According to r2SCAN, the (01-12) surface of CaAl2As2O7 (space group R32) has a surface energy per unit area of 1.0 J m-2.

At the r2SCAN level, the (010) surface of OsAsSe (space group P21/c) shows a surface energy per unit area of 1.4 J m-2.

At the r²SCAN+rVV10 level, a (001) slab of Cs2Se4W (space group #62) shows a surface energy per unit area of 0.2 J m-2.

At the r2SCAN level, the (021) surface of Rh3B (space group Pnma) shows a surface energy per unit area of 2.3 J m-2.

According to r2SCAN, a (121) slab of Fe4GdO12Y3 (space group #6) has a surface energy per unit area of 1.3 J m-2.

According to r2SCAN, the (100) surface of Ti2ZnIn (space group P4/mmm) has a surface energy per unit area of 1.6 J m-2.

According to r2SCAN, the (001) surface of Cu2CdSnTe3Se (space group Cm) has a surface energy per unit area of 0.3 J m-2.

According to r²SCAN+rVV10, a (010) slab of Ag2S3SnTeZn (space group #8) has a surface energy per unit area of 0.6 J m-2.

At the r2SCAN level, the (011) surface of W3Cr5 (space group Amm2) shows a surface energy per unit area of 2.9 J m-2.

According to r2SCAN, a (011) slab of orthorhombic Pt3Si has a surface energy per unit area of 1.5 J m-2.

According to r2SCAN, a (131) slab of CSiV3 (space group #63) has a surface energy per unit area of 2.5 J m-2.

According to r2SCAN, a (011) slab of B3Mn8Si2 (space group #59) has a surface energy per unit area of 2.4 J m-2.

At the r²SCAN+rVV10 level, a (131) slab of HfN6Y5 (space group #12) shows a surface energy per unit area of 1.4 J m-2.

At the r2SCAN level, a (10-12) slab of N2PtTi3 (space group #194) shows a surface energy per unit area of 2.0 J m-2.

At the r2SCAN level, a (10-1) slab of F5FeNa2 (space group #15) shows a surface energy per unit area of 0.4 J m-2.

According to r²SCAN+rVV10, the (11-1) surface of ZnXe7I8F56 (space group C2/m) has a surface energy per unit area of 0.2 J m-2.

According to r²SCAN+U, a (0001) slab of geikielite (MgO3Ti) has a surface energy per unit area of 1.2 J m-2.

According to r2SCAN, a (011) slab of LaNbO6Te (space group #2) (remark: perhaps lowered by a distortion) has a surface energy per unit area of 0.7 J m-2.

At the r2SCAN level, the (110) surface of FeCoSi2 (space group P21) shows a surface energy per unit area of 2.2 J m-2.

According to r²SCAN+rVV10, a (310) slab of AsGa4Sb3 (space group #215) has a surface energy per unit area of 0.8 J m-2.

According to r2SCAN, the (110) surface of Cu2V2O7 (space group Fdd2) has a surface energy per unit area of 0.5 J m-2.

At the r2SCAN level, the (121) surface of Be15InSn16P32 (space group P-4) shows a surface energy per unit area of 0.9 J m-2.

At the r²SCAN+rVV10 level, the (100) surface of Gd2Os (space group P21/m) (remark: perhaps lowered by a distortion) shows a surface energy per unit area of 1.2 J m-2.

At the r2SCAN level, a (311) slab of α-Ca shows a surface energy per unit area of 0.6 J m-2.

At the r2SCAN level, the (211) surface of UNi4Pt (space group F-43m) shows a surface energy per unit area of 2.3 J m-2.

At the r²SCAN+rVV10 level, a (100) slab of delta-NNb shows a surface energy per unit area of 1.6 J m-2.

At the r2SCAN level, the (11-23) surface of Sr3Sb2O8 (space group R-3m) shows a surface energy per unit area of 0.6 J m-2.

According to r2SCAN, the (100) surface of L12 Cu3Au (space group Pm-3m) has a surface energy per unit area of 1.5 J m-2.

According to r2SCAN, a (211) slab of Ga2Ho6Tl (space group #71) has a surface energy per unit area of 1.2 J m-2.

According to r²SCAN+U+rVV10, the (110) surface of Cu5FeO8 (space group F-43m) has a surface energy per unit area of 1.4 J m-2.

According to r2SCAN, a (310) slab of CoFe4 (space group #87) has a surface energy per unit area of 2.6 J m-2.

According to r2SCAN, a (311) slab of OsTcTi2 (space group #225) has a surface energy per unit area of 3.1 J m-2.